CoNiSi4 (Pmmn); PBEsol; calculated band gap: 0.00 eV